Computed values

We ran r2SCAN meta-GGA on Cu2MnS2 (C2) and found that its formation energy from the elements is -0.6 eV/atom.
When BaHgSnSr (P4/nmm) (temperature: 300, bands: hse06, carriers: holes, doping: 19) is calculated with r2SCAN's bands fitted to HSE06's (with spin-orbit coupling), the bandgap of the input band structure (HSE06 with SOC) is 0.19 eV.
When InPRh (F-43m) is calculated with r2SCAN meta-GGA, the formation energy from the elements is -0.2 eV/atom.
We ran r2SCAN meta-GGA on CsS6Sn4Tl3 (P2_1) and found that its modulus of elasticity in shear is 5 GPa and its E-modulus is 15 GPa.
When Pb3Sn2 (Cmcm) is calculated with r2SCAN meta-GGA, the compression modulus is 44 GPa.
When AsKLiNa (R3m) is calculated with DFT (PBEsol), the crystal density is 2.32 g/cm3 and the signed distance to the hull of all other phases (positive above) is 56 meV/atom.
When aluminium vanadate (C2/m) is calculated with r2SCAN meta-GGA, the V/N is 11 Å3/atom.
When RuSi2 (P4/mmm) is calculated with r2SCAN meta-GGA, the V/N is 14 Å3/atom.
We ran G0W0@r2SCAN, before the exciton on ZrOS (P213) and found that its calculated QP gap Eg (G₀W₀, no e–h interaction) is 3.80 eV.
When AlPo6Y3 (Cmc2_1) is calculated with r2SCAN meta-GGA, the magnetic moment is 0.0 μB per atom.
We ran r2SCAN meta-GGA on N4Nb3Sc (Pm-3m) and found that its compression modulus is 300 GPa.
We ran r2SCAN with the gap of HSE06, with independent particles on BaNSbSr2 (P6_3/mmc) and found that its film extinction coefficient at 248 nm is 2.24 and its optical constant n of the film at a wavelength of 248 nm is 1.99.
We ran r2SCAN meta-GGA on the (010) GeNiTe surface (Pca2_1) (spin-restricted) and found that its surface energy per unit area is 0.4 J m⁻².
When As3Ga7GeS4 (Pm) is calculated with r2SCAN+rVV10, the signed distance to the hull of all other phases (positive above) is 36 meV/atom.
When Mn2Al3Ge (C2) is calculated with r2SCAN meta-GGA, the calculated Eg is 0.0 eV.
When Hf3Ni3ScTe8Tl (P3m1) is calculated with r2SCAN meta-GGA, the V/N is 28 Å3/atom.
We ran r2SCAN+rVV10 on Cs2NiTe2 (Pbam) and found that its calculated Eg is 0.9 eV.
When Al5Nb (R32) is calculated with DFT (PBEsol), the magnetic moment is 0.0 μB per atom.
We ran HSE06 with independent particles, at long wavelengths on palladium dioxide (Pbcn) (wavelength: 248) and found that its long-wavelength refractive index (HSE06-IPA) is 3.12 and its Δn(ω→0) (IPA on HSE06 bands) is 0.125.
When stibnite Sb2S3 (Pnma) is calculated with r2SCAN+rVV10, the crystal density is 4.57 g/cm3, the signed distance to the hull of all other phases (positive above) is -68 meV/atom and the E_coh per atom is 3.28 eV/atom. As measured, it has a density of 4.562 g/cm³ (orthorhombic, 298 K) and a cohesive energy of 3.12 eV per atom (heats of formation).
We ran r2SCAN+rVV10 on AsPZn2 (Pca2_1) and found that its crystal density is 5.45 g/cm3 and its E_coh per atom is 2.71 eV/atom.
We ran r2SCAN+rVV10 on Ag2HgSSnTe3 (Cm) and found that its compression modulus is 40 GPa.
When Ag3Br8Li3Pb (R3m) is calculated with HSE06 hybrid DFT, the calculated Eg is 3.2 eV.
When BMoO3 (C2/c) is calculated with r2SCAN+U, the V/N is 9 Å3/atom.
We ran r2SCAN+rVV10 on Bi5Te7Y6 (C222) and found that its ħω_p (largest principal component) is 5.77 eV and its ħω_p,max − ħω_p,min is 5.00 eV.
We ran r2SCAN, harmonic on B4MgN2OSc4 (P-3m1) and found that its frequency of the lowest-lying optic mode at the Brillouin-zone centre (r²SCAN, imaginary taken as negative) is 45 cm^-1, its r2SCAN maximum zone-center phonon frequency without the nonanalytic correction is 801 cm^-1, its r2SCAN frequency of the softest cell-doubling mode (imaginary shown as negative) is 20 cm^-1, its wavenumber of the largest imaginary mode at the r²SCAN level (written as negative, 0 if absent) is 0 cm^-1, its maximum phonon frequency (r2SCAN) is 801 cm^-1 and its first moment of the normalized r2SCAN phonon density of states is 430 cm^-1.
When B4Os4Sc (I4_1/acd) is calculated with DFT (PBEsol), the magnetic moment is 0.0 μB per atom.
When Al2MgS5Sn (P-3m1) is calculated with r2SCAN+rVV10 with independent particles and HSE06's gap, where absorption reaches 1 per μm (remark: by direct transitions alone, 0.84 eV above the indirect gap), the photon energy at which the absorption coefficient reaches 1 μm⁻¹ is 1.90 eV.
When Co2GaRh3S8 (R-3m) is calculated with r2SCAN+rVV10, the V/N is 17 Å3/atom.
When the (411) surface of Li4Nd3Ge4 (Immm) is calculated with r2SCAN meta-GGA, the workfunction is 3.5 eV.
When Cu3S8Zn (R-3) is calculated with r2SCAN meta-GGA, the lowest plasma energy Ep over electric-field directions is 3.32 eV, the plasma frequency anisotropy ωp,mid/ωp,max along the principal axes is 1, the total solar absorptance of a smooth, flat surface is 60 %, the light transmittance τv of a layer of thickness 10 nm under daylight illumination is 82 %, the negative of the ratio of the real to the imaginary part of the permittivity at 633 nm is 0.00 and the reflectance at 633 nm is 9 %.
We ran r2SCANh, of the electrons alone, at long wavelengths on sodium ditungstate (C2) and found that its refractive index anisotropy (Δn) is 0.239 and its optical refractive index is 1.859.